GeBiSbSe4 in Pm, #6 was studied in LDA (remark: doubtful: it includes the strain energy of another functional's geometry), where its energy relative to the composition-weighted average of GeBi2Se4 and GeSb2Se4 in their R3m forms equals 0.697 meV/atom.